DFT results

a-GaZnO (Ga:Zn = 1:5), metal with a share of the trapped electrons at interstitial H (charge -1; with two electrons trapped on metals) by HSE06 on r2SCAN geometries (remark: such values missed their lab check; a learned potential made the glass; most sites may ionize in a larger cell; most sites include a lasting rearrangement of the glass; most sites are probably less stable than at charge +1) => mean absolute ⁶⁷Zn NQCC (C_Q) across 42 sites where that atom is Zn 26.0 MHz, smallest magnitude of C_Q = e²qQ/h for ⁶⁷Zn among 42 sites where the species is Zn 6.1 MHz, greatest magnitude of C_Q = e²qQ/h for ⁶⁷Zn among 42 sites where the species is Zn 44.4 MHz, site-to-site variation in the absolute ⁶⁷Zn quadrupole coupling constant C_Q (1σ, 42 zinc sites) 9.7 MHz, mean ⁶⁷Zn abs(C_Q), 9 sites bonded to 2 O 40.1 MHz, mean ⁶⁷Zn abs(C_Q), 33 sites bonded to 3 O 22.1 MHz